[LDA] TiMnPd2Sb2 (R3m): lattice constant a = 4.303 Å, lattice constant c = 21.21 Å
[optB88-vdW] (100) InAg3 surface (I4/mmm), 4.2 Å thick layer: surface energy = 0.95 J/m2
[PBE0] MgSnPbBr6 (P312): computed band gap = 3.30 eV
[PET-OMat-S (machine-learned potential)] (110) BaSrBiCl surface (P4/mmm), 6.6 Å thick layer: surface energy = 0.18 J/m2
[PBE] (010) Fe3Co surface (Cmmm), 4.0 Å thick layer: mean distance to the nearest neighbour = 2.397 Å, distance between the film's outermost nuclei = 1.979 Å, shortest distance between two atoms = 2.328 Å
[PBEsol] (0001) NaMo3Se3 surface (P6_3/m), 4.5 Å thick layer: mean distance to the nearest neighbour = 2.606 Å, distance between the film's outermost nuclei = 2.305 Å, shortest distance between two atoms = 2.530 Å
[SevenNet-0 (machine-learned potential)] Hf2ZrNbO8 (Amm2), neutral antisite zirconium on the hafnium sublattice, 24-site supercell, all Δμ = 0 relative to the elemental phases: formation energy = 0.56 eV
[PBEsol] MnZnSe2 (P3m1): largest spin moment on one atom = 4.181 μB
[SevenNet-0 (machine-learned potential)] Ca4Te3Se (Pm-3m), neutral Se vacancy, 32-atom cell, from the pure elements: formation energy = 2.61 eV
[r²SCAN+rVV10] α-SnO (P4/nmm), sheet, 1 layer: cleavage energy = 0.50 J/m2
[PBEsol] K2TaNbO6 (P4/mmm), neutral native oxygen interstitial, 30-atom supercell: computed widest gap near the Fermi level = 0.326 eV, computed gap between filled and empty levels = 0.326 eV; vs experiment: undoped KTa0.5Nb0.5O3 (alloy): band gap = 3.6 eV
[PBE] (110) thortveitite-type In2Ge2O7 surface (C2/m), 5.3 Å thick layer: electron affinity = 5.84 eV
[PET-OMat-S (machine-learned potential)] TaSnS4, bismuth dopant on a tantalum site in a sheet, 1 in every 6 substituted: substitution energy = 2.39 eV
[HSE06@PBE] HfZrSe4 (P2_1/m): computed smallest direct gap = 1.125 eV
[PET-OMat-S (machine-learned potential)] TiCo2Hg (Fm-3m): formation energy = 0.01 eV/atom
[PBEsol] GaAl4As3Sb2 (Cm): computed widest gap near the Fermi level = 0.749 eV, computed gap between filled and empty levels = 0.749 eV
[LAK] Sb4SeTe5 (C2/m), 2D sheet, 2-layer-thick film: electron affinity = 4.10 eV
[r²SCAN] Ti3WCN (C2): volume = 12.7 Å³/atom
[rVV10] PbGeSi6C6Sn2 (Pm): mean spacing of the layers = 14.67 Å
[PBE] (010) Sc2GaN3 surface (Immm), 4.5 Å thick layer: mean distance to the nearest neighbour = 2.141 Å, distance between the film's outermost nuclei = 2.550 Å, shortest distance between two atoms = 2.118 Å
[rSCAN] MnSe (R-3m), Sb substituting for Se, 1 in 14 (remark: doubtful): net spin moment of the cell = 0.002 μB, largest spin moment on one atom = 4.280 μB
[PET-MAD-S 1.6+D3(BJ) (machine-learned potential)] TiSn3Si4S16 (I-4m2): volume = 23.1 Å³/atom
[PBE] CdI2-type MgCl2: computed smallest direct gap = 5.570 eV; vs experiment: MgCl2 (R-3m): band gap = 9.2 eV
[r²SCAN+D3(BJ)] spinel CdGa2O4, neutral gallium vacancy, 28-atom supercell: net spin moment of the cell = 3 μB, largest spin moment on one atom = 0.399 μB